Calculated properties

| Crystal | Symmetry | System | Functional | Calculated band-gap energy [eV] |
|---|---|---|---|---|
| PtTiO₄ | I4₁md, tetragonal | - | HSE12+SOC | 2.90 |
| CuY₂O₄ | Cmce, orthorhombic | (110)-oriented surface, 12.3 Å thick layer | HSE | 0.00 |
| CaScCu2Ga2 | P-3m1 | (11-20) surface, 4.3 Å film | HSE | 0.00 |
| LiKS | P6₃/mmc, hexagonal | (112̄0)-oriented surface, 4.2 Å thick layer | HSE | 2.93 |
| Sc₂Y₂CSb₂ | I4/mmm, tetragonal | - | GGA-PBEsol | 0.00 |
| In₃TlCu₄Te₈ | C2, monoclinic | - | GGA-PBEsol | 0.00 |
| TaHf₂VC₄ | R3̄m, rhombohedral | (112̄0)-oriented surface, 7.9 Å thick layer | HSE | 0.00 |
| In₂ScY₂ | P4/mbm, tetragonal | (100)-oriented surface, 7.8 Å thick layer | BEEF-vdW | 0.00 |
| half-Heusler PdMgSb | - | (110)-oriented surface, 6.6 Å thick layer | HSE | 0.00 |
| La5Si2O12 | C2/m | - | HSE | 0.00 |
| TlCaSbCl₆ | P312, trigonal | - | r²SCAN | 3.40 |
| VCa₆S₄O₄ | I4/mmm, tetragonal | - | r²SCAN | 0.00 |
| Zn₄Rh₅Si | P4/mmm, tetragonal | (110)-oriented surface, 6.2 Å thick layer | HSE | 0.00 |
| Bi₈Pd₃Pt | R3̄, rhombohedral | - | r2SCAN+SOC | 0.00 |
| Pd₁₂Mo | Im3̄, cubic | (001)-oriented surface, 11.0 Å thick layer | r2SCAN+SOC | 0.00 |
| NiPrON | Pmmm, orthorhombic | - | HSE | 0.00 |
| Tl₆SePo₂ | C2/m, monoclinic | - | HSE | 0.00 |
| Al₃AuY₃Si₂ | P6̄2m, hexagonal | (101̄0)-oriented surface, 12.0 Å thick layer | r2SCAN+SOC | 0.00 |
| Pb4S3Se | P21/m | (010) surface, 8.4 Å film | HISS+SOC | 1.74 |
| Co₂Fe₂Mn₃ | R3̄m, rhombohedral | - | vdW-DF3-opt1 | 0.00 |
| ThNiAl | P-62m | (10-10) surface, 6.0 Å film | HSE | 0.00 |
| NiCoCaSi₂ | I4̄m2, tetragonal | - | HSE | 0.00 |
| CdHgTe2 | I-42d | (110) surface, 11.5 Å film | HSE | 1.48 |
| Ti₃Ba₂Se₈ | C2/m, monoclinic | (110)-oriented surface, 19.8 Å thick layer | HSE | 1.48 |